Simulation summary

According to LDA on r²SCAN+rVV10 geometries, a shorted capacitor of polar (Pca21) ZrO2 (111) between Ru(0001) electrodes (6 cation planes thick, hcp Ru strained to fit the film, abrupt single-domain model, polarization counted from cubic fluorite, with 1/2 O removed and 1/2 N added for each outermost cation at its top interface, polarized toward the top interface) (remark: not checked against measurements) has a shift of the top interface's electron barrier from the stoichiometric interface's of -0.35 eV.
At the PBEsol ΔSCF on r²SCAN+rVV10 geometries level, an O atom (bonded to Ru, and to Ti of the surface; one of 2 alike) of intact adsorbed RuO4 on chlorinated rutile TiO2(110), with 2.6 terminal Cl and 2.6 bridging Cl per nm² (adsorption density 0.87 nm⁻²) (remark: not checked against measurements; less sure, as electrons probably drifted into a level that the hole pulls down) shows a core-level O 1s binding-energy shift (relative to O bonded to Ru in gaseous RuO4) of -1.34 eV.
At the r2SCAN level, an O atom (bonded to 1 In and 3 Zn; 3.97 Å from the defect) at an O vacancy holding two H (charge +2; as one H on metal and a hydroxyl; the missing O was bonded to 2 In and 2 Zn; nearest metals Zn at 1.8 Å, In at 2.4 Å, In at 2.4 Å, Zn at 2.8 Å and Zn at 3.6 Å) in amorphous InZnO_x (In/Zn = 1/5) (remark: not checked against measurements; a learned potential made the glass; without the cell's charged background, about 0.2 eV higher per unit of positive charge; with the core hole its sign may differ) shows an initial-state O 1s binding-energy shift (relative to its element's mean in the defect-free film) of 0.19 eV and an initial-state O 1s binding-energy shift (relative to the same atom without the defect) of 0.27 eV.
According to harmonic transition-state theory on RPBE//rev-vdW-DF2, the reaction Al(CH3CH(CH2)CH3)(dmap)* → Al(CH3CH(CH2)CH3)* + dmap* on Al-terminated Ni2Al3(10-11) (dmap: 1-dimethylamino-2-propoxide) (remark: DFT didn't follow the whole path) has a log10 of the forward rate constant in s⁻¹ (200 °C) of 4.5, a log10 of the forward rate constant in s⁻¹ (300 °C) of 5.9, a log10 of the forward rate constant in s⁻¹ (400 °C) of 6.9 and a log10 of the backward rate constant in s⁻¹ (300 °C, per site at unit coverages) of 3.5.
According to ωB97X-D3(BJ), an intermediate of the gas-phase ligand exchange Rh(EtCp)(chd) + AlCl3 → Rh(chd)Cl + Al(EtCp)Cl2 (singlet, with both the old and the new bonds; chd: 1,3-cyclohexadiene) has a Al-C distance (bond that the reaction forms) of 2.00 Å and a Al-C Mayer bond order (bond that the reaction forms) of 1.00.
At the transition-state theory on RPBE with r²SCAN+rVV10's prefactor level, a single W adatom on Cu(110) under 3% of biaxial tension (remark: not checked against measurements; the adatom is metastable, as it's lower once it enters or rearranges the surface; functionals disagree on its spin; the prefactor is assumed, and may be tenfold off) shows a rate per path of exchange with a surface atom (25 °C) of 5.3e+10 s⁻¹.
According to r2SCAN, a pair made of phosphorus substituting for silicon and phosphorus substituting for silicon in alpha-quartz SiO₂ (P3₂21, #154) (total magnetization (μB): 1 for q = +1, 0 for q = 0) (remark: one charge is never the lowest (negative U); one vibration describes it poorly; such values missed their lab check) has a Huang Rhys factor (charge +1, from the geometry of charge 0) of 51, an effective phonon energy (charge +1, along the +1/0 configuration coordinate) of 33 meV, a Huang Rhys factor (charge 0, from the geometry of charge +1) of 72, an effective phonon energy (charge 0, along the +1/0 configuration coordinate) of 29 meV, an emission width at 0 K (electron capture at charge +1) of 0.75 eV and an emission width at 0 K (hole capture at charge 0) of 0.62 eV.
According to r2SCAN, an In atom (bonded to 5 O; 3.16 Å from the defect) at an O vacancy (charge +2; the missing O was bonded to 3 In; nearest metals In at 2.4 Å, In at 2.5 Å, In at 3.0 Å, Zn at 3.1 Å and In at 3.2 Å) in amorphous In-Ga-Zn oxide (In:Ga:Zn = 3:1:1) (remark: such values missed their lab check, which had only other elements; a learned potential made the glass) has a quadrupole coupling C_Q of ¹¹⁵In of -162 MHz and a field-gradient asymmetry η of 0.88.
At the HISS level, a near-interfacial V_Si center in a Si₃N₄-on-Si(001) stack (1.2 angstroms inside the silicon from interface 1) (remark: one site in one model; shallow levels aren't counted; includes a wider rearrangement of the stack; the carrier is trapped on other atoms nearby; its rebonding leaves an atom further out short of a bond) shows a stable charge with the Fermi level at the VBM of Si of 0.00 e and a stable charge with the Fermi level at the CBM of Si of -2 e.
At the HSE06 on r²SCAN geometries level, an In atom (bonded to 5 O; 3.65 Å from the defect) at an O vacancy holding one H (charge -1; as H on metal; the missing O was bonded to 3 Zn; nearest metals Zn at 1.7 Å, Zn at 1.7 Å, Zn at 2.8 Å, Zn at 3.1 Å and In at 3.1 Å) in amorphous InZnO_x (In/Zn = 1/2) (remark: such values missed their lab check, which had only other elements; a learned potential made the glass; it may ionize in a larger cell; metals trap two of the electrons, and in HSE06 such forms are almost never as stable as charge +1; includes a lasting rearrangement of the glass; the sign means little, as η is near 1) shows a quadrupole coupling C_Q of ¹¹⁵In of -290 MHz.
At the r²SCAN on HSE06 geometries level, a pair made of an oxygen interstitial and titanium substituting for gallium in beta-Ga₂O₃ (charge 0, spin 1/2, on the Ga site with 6 O at a mean 2.00 Å, about C1 symmetry, nucleus: O with 3 Ga at 1.81 to 1.96 Å, 4.35 Å from the atom with the most spin) (remark: this charge is never the stable one; in a test radical the isotropic part was over 25% off the all-electron value) shows an isotropic ¹⁷O hyperfine coupling a of -19.5 MHz and an axial ¹⁷O hyperfine coupling b (A∥ = a + 2b) of -6.03 MHz.
According to r2SCAN, a Zn atom (bonded to 4 O; 2.44 Å from the defect) at interstitial H (charge +1; as a hydroxyl; nearest metals Zn at 2.4 Å, Ga at 2.5 Å, In at 2.7 Å, In at 2.7 Å and In at 3.0 Å) in amorphous In-Ga-Zn-O (In:Ga:Zn = 5:1:6) (remark: not checked against measurements; a learned potential made the glass; includes a lasting rearrangement of the glass; without the cell's charged background, about 0.2 eV higher per unit of positive charge; with the core hole its sign may differ) has an initial-state Zn 1s binding-energy shift (relative to its element's mean in the defect-free film) of -0.02 eV and an initial-state Zn 1s binding-energy shift (relative to the same atom without the defect) of 0.02 eV.
According to rev-vdW-DF2 with HSE06 band edges, the platinum interstitial in wurtzite BeO (Δμi = 0 for all elements, relative to the elemental phases) (remark: a lower state may be missing; not checked against measurements) has a formation energy with Fermi level in mid gap of 11.90 eV and a most stable charge with Fermi level in mid gap of 0.00 e.
According to RPBE//rev-vdW-DF2, the decomposition of surface-bound O₃ to surface-bound O₂ and O on Ru(0001) with 5.9 coadsorbed Cl atoms per nm² (slab area 1.02 × 10⁻¹⁴ cm² per cell) (remark: not checked against measurements; an adsorbed state may be short-lived; it may split as it lands) has a reaction energy (each species adsorbed separately) of -2.60 eV.
According to PBEsol on rescaled r²SCAN geometries, a free-standing 2.98 nm thick (001) film of TiSi2 (Fddd) (with a the shortest axis and c the longest, 14 atomic layers, with 5.1 H atoms/nm² adsorbed in an ordered layer on the top face, 300 K, current along [1-10]) (remark: not checked against measurements) has a ballistic conductance per width (Fermi level shifted by -0.2 eV) of 19.8 G₀/nm, a ballistic conductance per width (Fermi level shifted by -0.1 eV) of 18.6 G₀/nm, a ballistic conductance per width (Fermi level shifted by +0.1 eV) of 16.8 G₀/nm and a ballistic conductance per width (Fermi level shifted by +0.2 eV) of 17.3 G₀/nm.
At the r²SCAN-D4//ωB97X-D3(BJ) level, electron attachment to an isolated MoCl₅(NiPr₂) molecule with dissociation into neutral MoCl₅ and the NiPr₂⁻ anion (remark: not checked against measurements) shows a thermochemical threshold energy at 0 K of 0.41 eV.
According to binary-encounter-Bethe (BEB) theory on Hartree-Fock orbitals with an ωB97M-V threshold, gaseous TeMe(NiPr2) (name: (diisopropylamido)(methyl)tellurium) (remark: not checked against measurements) has a total electron-impact ionization cross section at 8 eV of 0.168 Å², a total electron-impact ionization cross section at 10 eV of 1.11 Å², a total electron-impact ionization cross section at 12 eV of 2.17 Å², a total electron-impact ionization cross section at 15 eV of 4.55 Å², a total electron-impact ionization cross section at 20 eV of 10.2 Å² and a total electron-impact ionization cross section at 30 eV of 18.4 Å².
At the HSE06 level, interstitial H near the HfSiO₄/Si(001) interface (0.2 Å into the amorphous HfSiO4 from interface 2, the lower (001) face of Si against HfSiO4, bonded to 1 O at charge +1, bonded to 1 Si at charge -1, Fermi level at the VBM of Si, against H2 molecules) (remark: one site in one model; its depth differs with its charge; not checked against measurements) shows a formation energy (charge +1) of -0.02 eV.
At the binary-encounter-Bethe (BEB) theory on G0W0 levels//ωB97X-D3(BJ) level, gaseous GaMe(SH) (name: methyl(sulfanyl)gallium) (remark: not checked against measurements) shows a total electron-impact ionization cross section at 50 eV of 10.9 Å², a total electron-impact ionization cross section at 70 eV of 11.1 Å², a total electron-impact ionization cross section at 100 eV of 10.5 Å², a total electron-impact ionization cross section at 200 eV of 8.22 Å², a total electron-impact ionization cross section at 500 eV of 4.91 Å² and a total electron-impact ionization cross section at 1000 eV of 3.05 Å².
At the HISS level, a threefold-coordinated Ga atom with one dangling bond and three N neighbours, near the interface between SiO₂ and the polar faces of GaN (0.7 Å into the GaN from interface 1, the Ga face, (0001), of GaN against SiO2, total charge 0, reaction: among the atoms of Ga-H + H2O, a step that breaks Ga-H and O-H and forms Ga-O, Ga-H and H-H) (remark: one path at one site in one model; not checked against measurements) shows an energy of the initial state relative to the neutral passivated site alone and H2O in the gas of -1.42 eV and an energy of the final state relative to the neutral passivated site alone and H2O in the gas of -0.33 eV.
According to LAK on r²SCAN geometries, an O atom (bonded to 3 Ga; 1.72 Å from the defect) at interstitial H (charge +1; as a hydroxyl; nearest metals Ga at 2.4 Å, Ga at 2.5 Å, Zn at 2.5 Å, Ga at 2.6 Å and Ga at 3.4 Å) in amorphous GaZnO_x (Ga/Zn = 2/1) (remark: such values missed their lab check; a learned potential made the glass; includes a lasting rearrangement of the glass) has a quadrupole coupling C_Q of ¹⁷O of -4.70 MHz.
According to RPBE//rev-vdW-DF2, the forward step from cyclo[CH₂CH₂CH₂CH₂CH]* to cyclo[CH₂CH₂CH₂CHCH]* + H* on the Al/Cu-terminated (101) surface of θ-CuAl₂ (remark: not checked against measurements) has a reaction energy (each species adsorbed separately) of 0.40 eV.
According to PBEsol ΔSCF on r²SCAN+rVV10 geometries, a C atom (bonded to 2 H, C and Al, and to Hf of the surface) of intact adsorbed AlEt3 on amorphous HfO2 with 6.7 F per nm² (coverage 0.84 per nm²) (remark: its lab check passed, but had no case like this; one small patch, and a learned potential made the glass; the surface is metastable, as it has a lower form) has a core-level C 1s binding energy (from the vacuum level of the adsorbate-free surface, calibrated to one measured line) of 289.26 eV.
According to HISS, an O vacancy near the interface of Hf0.5Zr0.5O2/SiO2 on Si(001) (0.9 Å into the amorphous SiO2 from interface 2, the first interface of SiO2 with Hf0.5Zr0.5O2, at a site bonded to 1 Si + 1 Zr) (remark: one site in one model; one charge is only metastable; includes a wider rearrangement of the stack; the same calculation in HSE06 missed its lab check) has a transition level above valence band of Si (+2/+1) of 3.94 eV and a transition level above valence band of Si (+2/0) of 2.10 eV.
According to PBEsol, polar orthorhombic (Pca21) ZrO₂ with Sc on 6.25% of the cation sites and H on 3.12% of the anion sites (zero pressure, single Zr₃₀Sc₂O₆₂H₂ SQS realization, uniform (no nucleation or domain walls) switching via Pbcm with through-plane O displacement past the cations) (remark: the same calculation in r2SCAN+rVV10 missed its lab check; real films switch at far lower fields) has an intrinsic coercive field from the path's steepest slope (forward) of 13.8 MV/cm and an intrinsic coercive field from the path's steepest slope (backward) of 13.9 MV/cm.
According to HSE06, a pair made of the hydrogen interstitial and selenium substituting for phosphorus in ZB InP (energetically preferred configuration in each charge state) has a change in formation energy at a hydrostatic volume change of -1.5% (charge 0) of 68 meV, a change in formation energy at a hydrostatic volume change of +1.5% (charge 0) of -68 meV, a change in formation energy at -2% biaxial strain in the (001) plane in the most favourable orientation (charge 0) of 86 meV, a change in formation energy at +2% biaxial strain in the (001) plane in the most favourable orientation (charge 0) of -82 meV, a change in formation energy at -1% strain under uniaxial stress along [110] in the most favourable orientation (charge 0) of 19 meV and a change in formation energy at +1% strain under uniaxial stress along [110] in the most favourable orientation (charge 0) of -24 meV.
According to LAK on r²SCAN geometries, an O atom (bonded to 2 In and 2 Zn; 2.76 Å from the defect) at an O vacancy (charge 0; the missing O was bonded to 2 In and 2 Zn; nearest metals In at 1.9 Å, In at 1.9 Å, Zn at 2.2 Å, Zn at 2.3 Å and Ga at 3.4 Å) in amorphous InGaZnO4 (cooled at 3 K/ps) (remark: such values missed their lab check; a learned potential made the glass) has a quadrupole coupling C_Q of ¹⁷O of 2.66 MHz.
According to RPBE ΔSCF on r²SCAN+rVV10 geometries, an O atom (in C3CoNO4; bonded to N) of reacted Co(CO)3(NO) (split into C2CoNO3 (on Ir) and CO (on Ir and O)) on Ir(111) surface with a 1/4 ML (2×2) oxygen overlayer in fcc hollow sites (adsorption density 0.98 nm⁻²) (remark: not checked against measurements; other products may be lower) has a core-level O 1s binding-energy shift (relative to O bonded to N in gaseous Co(CO)3(NO), after adding the adsorbate-free surface's work function) of -3.61 eV.
At the r²SCAN+rVV10 with PBEsol's Born charges and ε∞ level, the layered Ruddlesden-Popper perovskite Ba₅Sn₄O₁₃ (zero-stress equilibrium, I4/mmm structure, high-symmetry RP parent axes a ≤ b, single domain, 0 K, fixed strain) shows a static permittivity along a of 18.4, a static permittivity along b of 18.4 and a static permittivity along c of 15.6.
At the r²SCAN-D4//ωB97X-D3(BJ) level, the gas-phase reaction Sn(NH₂)₂Cl₂ + NH₃ → Sn(NH₂)₃Cl + HCl shows a reaction enthalpy at 298 K of 84.3 kJ/mol.
According to r²SCAN-D4//ωB97X-D3(BJ), the prereaction complex for gas-phase formation of WO(CH₃O)₄ and HCl from WO(CH₃O)₃Cl and CH₃OH by protonolysis (spin-zero state) (remark: not checked against measurements) has an enthalpy at 298 K relative to the separated reactants of -60.9 kJ/mol.
According to HSE06, polar orthorhombic (Pca21) Hf₀.₅Zr₀.₅O₂ with Y on 3.12% of the cation sites and F on 1.56% of the anion sites (unstressed, disorder represented by a single Zr₁₆Hf₁₅YO₆₃F quasirandom cell) (remark: not checked against measurements) has a calculated band gap (counting any defect levels) of 5.73 eV.